{"compound": "rutile O2Ti", "system": "at 10 GPa", "method": "DFT (PBE)", "relative enthalpy ΔH vs. the P21/c polymorph [meV atom⁻¹]": 15.57}